First-principles data

PET-MAD-S 1.6 (machine-learned potential) run on Y2ScIrGa3Sn2 [Amm2] finished: incompressibility = 75 GPa
PET-OMat-S (machine-learned potential) run on AlInPSb [Cc] finished: incompressibility = 54 GPa
SevenNet-0 (machine-learned potential) run on AlCu2Y3 [P4/mmm] finished: incompressibility = 71 GPa
MACE-MPA-0 (machine-learned potential) run on CoFe5Hf6 [Immm] finished: incompressibility = 146 GPa